Computed values

When ScTaAg in P4/nmm is calculated with DFT-r2SCAN, the absorption of a small sphere in water (400 to 700 nm) is 14 μm²/μm³ and the absorption of a small sphere in water (700 to 1350 nm) is 5.2 μm²/μm³.
We ran DFT-r2SCAN on the strontium yttrium aluminum sulfide Sr2YAlS5 in Cmc21, orthorhombic and found that its gap slope with pressure is -74.1 meV/GPa, its theoretical gap slope with log volume is 3.53 eV, its theoretical least direct gap slope with log volume is 3.15 eV and its hydrostatic bulk modulus is 47.7 GPa.
We ran DFT-r2SCAN on TiMnSi2 in Immm and found that its mean Bader basin volume (Ti) is 9.9 Å³, its mean Bader basin volume (Mn) is 11.6 Å³ and its mean Bader basin volume (Si) is 15.4 Å³.
When the cesium barium uranium oxide CsBa2UO5 in Immm, orthorhombic is calculated with r2SCAN+U, the sizes of spin moments (with spin-orbit coupling, U) is 0.85 μB.
We ran DFT-r2SCAN on CsH2PO3Se in Cm, monoclinic and found that its electron mass (at 18° from [10−1]) is 0.35 m_e, its electron mass (along b) is 0.54 m_e and its electron mass (at 16° from [101]) is 0.56 m_e.
When CrFe7 intermetallic in Fm-3m, cubic is calculated with DFT-r2SCAN, the log moment slope with log volume is 0.61 and the hydrostatic bulk modulus is 159 GPa.
We ran DFT-r2SCAN on SrY2In2 in P4/mbm and found that its plasma frequency is 2.57 eV, its rms Fermi velocity is 3.86 ×10⁵ m/s, its resistivity times mean free path is 32.3 ×10⁻¹⁶ Ω m², its lowest plasma frequency is 1.67 eV, its highest plasma frequency is 3.77 eV and its resistivity times mean free path along best axis is 17.0 ×10⁻¹⁶ Ω m².
When the francium sodium plutonium chloride Fr2NaPuCl6 in Fm-3m, cubic is calculated with r2SCAN+rVV10 shifted to the HSE06 gap, the onset of direct absorption at 10 per μm is 6.16 eV, the direct absorption at 589 nm is 0.00 per μm and the efficiency of an ideal solar cell 0.5 μm thick by direct absorption is 0.0 %.